Calculated properties

Q: What does r2SCAN give for BaRhGa (P213)?
A: The mean atoms-in-molecules (AIM) charge on Ba is 1.20 e, the mean atoms-in-molecules (AIM) charge on Rh is -1.17 e and the mean atoms-in-molecules (AIM) charge on Ga is -0.04 e.

Task: estimate the r2SCAN result for AlCrTa (#74).
Answer: mean atoms-in-molecules (AIM) charge on Ta 0.33 e, mean atoms-in-molecules (AIM) charge on Cr -1.14 e and mean atoms-in-molecules (AIM) charge on Al 0.82 e

Task: estimate the r2SCAN result for As2PSc6Te3 (#12).
Answer: mean atoms-in-molecules (AIM) charge on Sc 1.62 e, mean atoms-in-molecules (AIM) charge on As -1.86 e, mean atoms-in-molecules (AIM) charge on P -2.03 e and mean atoms-in-molecules (AIM) charge on Te -1.32 e

Q: What does r2SCAN+rVV10 give for Y8Ga3Te4Se (R-3m)?
A: The mean atoms-in-molecules (AIM) charge on Y is 1.66 e, the mean atoms-in-molecules (AIM) charge on Ga is -2.01 e, the mean atoms-in-molecules (AIM) charge on Te is -1.43 e and the mean atoms-in-molecules (AIM) charge on Se is -1.55 e.

Task: estimate the r2SCAN result for B2PTi5 (#140).
Answer: mean atoms-in-molecules (AIM) charge on Ti 1.17 e, mean atoms-in-molecules (AIM) charge on B -1.80 e and mean atoms-in-molecules (AIM) charge on P -2.22 e

Q: What does r2SCAN+rVV10 give for TlHg5Br11 (C2/m)?
A: The mean atoms-in-molecules (AIM) charge on Tl is 0.75 e, the mean atoms-in-molecules (AIM) charge on Hg is 0.71 e and the mean atoms-in-molecules (AIM) charge on Br is -0.39 e.

Q: What does r2SCAN+rVV10 give for C18H17BrN2O2 (#4)?
A: The mean atoms-in-molecules (AIM) charge on C is 0.18 e, the mean atoms-in-molecules (AIM) charge on H is 0.12 e, the mean atoms-in-molecules (AIM) charge on O is -1.23 e, the mean atoms-in-molecules (AIM) charge on N is -1.33 e and the mean atoms-in-molecules (AIM) charge on Br is -0.12 e.

Q: What does r2SCAN give for AlCuN2Ti4 (#187)?
A: The mean atoms-in-molecules (AIM) charge on Ti is 1.42 e, the mean atoms-in-molecules (AIM) charge on Cu is -1.07 e, the mean atoms-in-molecules (AIM) charge on Al is -0.84 e and the mean atoms-in-molecules (AIM) charge on N is -1.88 e.

Task: estimate the r2SCAN result for HgNa2S2 (#61).
Answer: mean atoms-in-molecules (AIM) charge on Na 0.86 e, mean atoms-in-molecules (AIM) charge on Hg 0.40 e and mean atoms-in-molecules (AIM) charge on S -1.06 e

Task: estimate the r2SCAN result for Dy2S4Sr (#62).
Answer: mean atoms-in-molecules (AIM) charge on Sr 1.56 e, mean atoms-in-molecules (AIM) charge on Dy 1.97 e and mean atoms-in-molecules (AIM) charge on S -1.38 e

Q: What does r2SCAN give for Ta3VW2 (#123)?
A: The mean atoms-in-molecules (AIM) charge on Ta is 0.43 e, the mean atoms-in-molecules (AIM) charge on V is 0.29 e and the mean atoms-in-molecules (AIM) charge on W is -0.80 e.

Q: What does r2SCAN give for CoRh2Se4 (#12)?
A: The mean atoms-in-molecules (AIM) charge on Co is 0.80 e, the mean atoms-in-molecules (AIM) charge on Rh is 0.30 e and the mean atoms-in-molecules (AIM) charge on Se is -0.35 e.